crystal; symmetry; system; method; remark; result
gaseous AlH2(SH); -; name: dihydrido(sulfanyl)aluminium; ωB97M-V without VV10//ωB97X-D3(BJ); -; dipole moment 0.91 D
freestanding (001)-oriented monoclinic Hf0.5Zr0.5O2 (P21/c) thin film with a thickness of 6 cation layers; -; Hf planes alternating with Zr planes, HF coverage: 2 per 27 Å² cell on each face; r²SCAN on r²SCAN+rVV10 geometries; "not checked against measurements; sensitive to the arrangement of H"; magnitude of the difference between its faces' vacuum levels 1.25 eV
Nb2C; Pnma; -; rev-vdW-DF2; -; energy of a P-3m1 structure above this one 0.016 eV/atom
fragmentation of an isolated Ge(SH)4 molecule into Ge(SH)3⁻ and SH upon electron attachment; -; -; B2GP-PLYP-D3(BJ)//ωB97X-D3(BJ); not checked against measurements; thermochemical threshold energy at 0 K 0.27 eV
gas-phase Mo(CO)(NO) fragmentation yielding Mo(CO) and NO; -; -; CCSD(T)//ωB97X-D3(BJ); "not checked against measurements; some of this molecule's thresholds have a large triples correction; a ground state's spin is unsure; spin-contaminated"; bond dissociation energy at 0 K 3.05 eV
monoclinic HfO2; -; Zr hopping between interstitial positions, path: the lowest for long-range travel along one line, charge +2; DFT (r2SCAN); "a rival form or path lies close; not checked against measurements"; "lowest principal value of the saddle's elastic dipole less the ground state's orientation average (positive if it expands the crystal) 9.6 eV; middle principal value of the saddle's elastic dipole less the ground state's orientation average (positive if it expands the crystal) 13.8 eV; highest principal value of the saddle's elastic dipole less the ground state's orientation average (positive if it expands the crystal) 17.0 eV"
gaseous dmp; -; name: 3-dimethylaminopropyl radical; ωB97M-V//ωB97X-D3(BJ); -; change in the cation's energy on relaxing from the neutral's geometry (the cation is rearranged) -3.19 eV
zinc blende Al0.75Sc0.25N with Ga on 33.3% of the cation sites; -; stress-free, one quasi-random Al20Ga16Sc12N48 cell; r²SCAN+rVV10; not checked against measurements; energy relative to the wurtzite phase 77.6 meV per formula unit
amorphous ternary oxide containing indium and gallium in a mole ratio of 1 to 1; -; "O atom (bonded to 3 In and 1 Ga; 2.52 Å from the defect) at an O vacancy holding two H (charge 0; as two H on metals; the missing O was bonded to 1 In and 2 Ga; nearest metals Ga at 1.9 Å, Ga at 2.0 Å, In at 2.2 Å, In at 3.5 Å and Ga at 3.7 Å)"; LAK on r²SCAN geometries; "such values missed their lab check; a learned potential made the glass"; quadrupole coupling C_Q of ¹⁷O 3.03 MHz
clean W(110) surface; -; reaction pyrrole → C4H4N* + H* (by C-H scission), 1.13 nm² supercell, gas pressure 10 Pa; transition-state theory on optB88-vdW//r²SCAN+rVV10; r2SCAN+rVV10 missed its lab check on sticking probabilities; "Arrhenius activation energy of the reaction from the adsorbed state (250 °C) 0.80 eV; log10 of the rate constant of the reaction from the adsorbed state in s⁻¹ (250 °C) 6.0; log10 of the reverse rate constant in s⁻¹ (250 °C) 2.6; log10 of the reaction probability per collision (250 °C) 0.0"
amorphous Ta2O5 with 4.7 OH per 100 Å² of surface; -; "reaction SiMe2(NMe2)2 → SiC6H18N2(H)* (in which the surface's O-H bond parts, with what it took from the surface in brackets; SiMe2(NMe2)2 = bis(dimethylamino)dimethylsilane), 1.27 nm² supercell, gas pressure 10 Pa"; transition-state theory on optB88-vdW//r²SCAN+rVV10; "r2SCAN+rVV10 missed its lab check on sticking probabilities; no saddle was found; one patch of a glass that a learned potential made; the product can fall back, so it assumes a further step that takes 1 s; the slab has a lower form"; "log10 of the net rate per site in s⁻¹, ignoring competing reactions (150 °C) 4.2; log10 of the net rate per site in s⁻¹, ignoring competing reactions (250 °C) 1.0; log10 of the net rate per site in s⁻¹, ignoring competing reactions (350 °C) -1.5; log10 of the net rate per site in s⁻¹, ignoring competing reactions (450 °C) -3.4"
HfF4 (100); -; reaction Hf(C2H5)* + F* + Zn(C2H5)2(g) → Hf(C2H5)2* + ZnF(C2H5)(g) at a top Hf atom (originally bonded to 6 F), simulation cell with a 1.52 nm² cross-section parallel to the surface; ωB97M-V//r²SCAN+rVV10; not checked against measurements; reaction energy of the ligand's uptake 1.51 eV
hydrogen interstitial (H_i) in a-In-Ga-Zn-O with In:Ga:Zn = 1:4:1; -; site average; HSE06 (relaxed in HSE06) + transition-state theory with r²SCAN prefactors; "a learned potential made the glass; not checked against measurements"; "log10 of the lowest-barrier hop's rate per second (charge +1, the proton moves to another O, at 100 °C) 4.8; log10 of the lowest-barrier hop's rate per second (charge +1, the proton moves to another O, at 250 °C) 7.1; log10 of the lowest-barrier hop's rate per second (charge +1, the proton moves to another O, at 400 °C) 8.4"
Fd-3m germanium host with phosphorus impurities at 3.12% occupancy of the Ge site (1.4×10²¹ cm⁻³); -; periodic dopants in charge state q = 0, undoped lattice parameters from r2SCAN, w/o SOC, CB edge taken as Ec(L); DFT (r2SCAN); "the same calculation in HSE06 missed its lab check; the band edge that is followed isn't the host's outermost in this method"; computed change in the band gap (undoped host with as many electrons in jellium) -0.012 eV
α-cristobalite SiO2(101) with 4.9 single silanols per nm²; -; "Al atom (in AlClHO; bonded to O and Cl, and to 2 O of the surface) of the adsorbed product of the step O-AlCl2* + H2O → O-AlCl(OH)* + HCl (earlier: AlCl3 monomer binds at O-H and loses Cl as HCl), coverage 0.61 per nm²"; HSE06 ΔSCF on r²SCAN+rVV10 geometries; "not checked against measurements; the product may have lower forms"; core-level Al 2p3/2 binding-energy shift (relative to Al bonded to 3 Cl in gaseous AlCl3) -1.93 eV
neutral Ru atom interacting with a neutral Ag atom in vacuum; -; energies in the center-of-mass system, collision at zero impact parameter, lowest state found; scalar-relativistic PBE0; not checked against measurements; "distance of closest approach (at 1000 eV) 0.696 Å; distance of closest approach (at 3000 eV) 0.498 Å"